Computed values

DFT (PBEsol) run on Mo4Cr5 [I4/mmm], (110) surface, 6.3 Å film finished: surface energy per unit area = 3.07 J/m^2
EAM (force field) run on W3Mo3Al2 [R32], (10-10) surface, 10.1 Å film finished: surface energy per unit area = 1.87 J/m^2
DFT-LDA run on Zr2Co2Sn(1 1 0) surface [Cmmm], film thickness 14.9 Å (remark: doubtful: it includes the strain energy of another functional's geometry) finished: surface energy per unit area = 2.01 J/m^2
r2SCAN meta-GGA run on manganese aluminum(1 1 0) surface [Pm-3m], film thickness 18.5 Å finished: surface energy per unit area = 1.46 J/m^2
MACE-MPA-0 (machine-learned potential) run on SrCa3Rh(0 0 1) surface [P-1], film thickness 14.1 Å finished: surface energy per unit area = 0.35 J/m^2
BEEF-vdW run on ε-Fe2N-type ditungsten carbide(11-20) surface, film thickness 10.4 Å (remark: doubtful: it includes the strain energy of another functional's geometry) finished: surface energy per unit area = 3.38 J/m^2
HISS run on Rb2TiCl4Br2(1 0 0) surface [I4/mmm], film thickness 7.1 Å (remark: doubtful: it includes the strain energy of another functional's geometry) finished: surface energy per unit area = 0.08 J/m^2
WC run on Sc2TeSe(11-20) surface [P-6m2], film thickness 3.9 Å (remark: doubtful: it includes the strain energy of another functional's geometry) finished: surface energy per unit area = 0.65 J/m^2
HSE06 hybrid DFT run on Ba2LaAg6(10-10) surface [P6/mmm], film thickness 7.2 Å (remark: doubtful: it includes the strain energy of another functional's geometry) finished: surface energy per unit area = 0.61 J/m^2
HSE06 hybrid DFT run on TaRh2Zn(1 0 0) surface [I4/mmm], film thickness 4.1 Å (remark: doubtful: it includes the strain energy of another functional's geometry) finished: surface energy per unit area = 2.32 J/m^2
DFT (PBEsol) run on MgHfIr2(1 1 0) surface [P4/mmm], film thickness 4.5 Å finished: surface energy per unit area = 1.98 J/m^2
HSE06 hybrid DFT run on V9Mo2 [C2/m], (110) surface, 11.9 Å film (remark: doubtful: it includes the strain energy of another functional's geometry) finished: surface energy per unit area = 2.93 J/m^2
DFT-LDA run on Ni3GeSi(11-20) surface [P-6m2], film thickness 11.4 Å (remark: doubtful: it includes the strain energy of another functional's geometry) finished: surface energy per unit area = 1.92 J/m^2
HSE06 hybrid DFT run on pyrite-type lead dioxide(1 1 0) surface, film thickness 7.6 Å (remark: doubtful: it includes the strain energy of another functional's geometry) finished: surface energy per unit area = 1.01 J/m^2
DFT (PBEsol) run on PrTeCl(1 0 0) surface [P4/nmm], film thickness 6.6 Å finished: surface energy per unit area = 0.46 J/m^2
HSE06 hybrid DFT run on Al6P5Sb [C2], (100) surface, 5.9 Å film finished: surface energy per unit area = 1.01 J/m^2
SevenNet-l3i5 (machine-learned potential) run on Ba3Mg2As4(0 1 0) surface [C2/m], film thickness 6.8 Å finished: surface energy per unit area = 0.56 J/m^2
DFT (PBEsol) run on Sc2IrPt(1 1 0) surface [P4/mmm], film thickness 4.5 Å finished: surface energy per unit area = 1.56 J/m^2
r2SCAN+SOC run on Ta3WMo2(1 0 0) surface [Cmmm], film thickness 9.2 Å finished: surface energy per unit area = 2.78 J/m^2
DFT (PBEsol) run on Pt2AuGa2(1 0 0) surface [P4/mbm], film thickness 7.4 Å finished: surface energy per unit area = 1.41 J/m^2
HSE06 hybrid DFT run on MgTl2SiTe4(1 0 0) surface [I-42m], film thickness 4.2 Å finished: surface energy per unit area = 0.17 J/m^2
HSE06 hybrid DFT run on Ag2InGaTe4(1 0 0) surface [I-42m], film thickness 12.5 Å finished: surface energy per unit area = 0.45 J/m^2
DFT-LDA run on Ba2AlSiP(0 1 0) surface [P21/m], film thickness 17.3 Å (remark: doubtful: it includes the strain energy of another functional's geometry) finished: surface energy per unit area = 0.79 J/m^2
HSE06 hybrid DFT run on Hf3Pd2NiGaAl2 [Amm2], (010) surface, 12.2 Å film (remark: doubtful: it includes the strain energy of another functional's geometry) finished: surface energy per unit area = 2.15 J/m^2
PET-OMat-S (machine-learned potential) run on V2RhC(11-20) surface [P63/mmc], film thickness 5.7 Å finished: surface energy per unit area = 2.80 J/m^2
DFT-LDA run on Mn2RuSn(1 1 0) surface [F-43m], film thickness 8.6 Å (remark: doubtful: it includes the strain energy of another functional's geometry) finished: surface energy per unit area = 2.29 J/m^2
r2SCAN meta-GGA run on BaSr4Zn [P4/mmm], (110) surface, 8.5 Å film finished: surface energy per unit area = 0.38 J/m^2
mBEEF run on ZrNbSb(1 0 0) surface [Pnma], film thickness 3.7 Å (remark: doubtful: it includes the strain energy of another functional's geometry) finished: surface energy per unit area = 1.91 J/m^2
DFT (PBEsol) run on Pd3AuSn6(11-20) surface [R-3m], film thickness 4.4 Å finished: surface energy per unit area = 0.79 J/m^2
PET-MAD-S 1.6 (machine-learned potential) run on InAlSe2 [P-1], (010) surface, 5.0 Å film finished: surface energy per unit area = 0.16 J/m^2
DFT (PBEsol) run on Hf2FeCu [P4/mmm], (110) surface, 8.8 Å film finished: surface energy per unit area = 1.88 J/m^2
r2SCAN meta-GGA run on RbLiO [Pnma], (010) surface, 8.7 Å film finished: surface energy per unit area = 0.69 J/m^2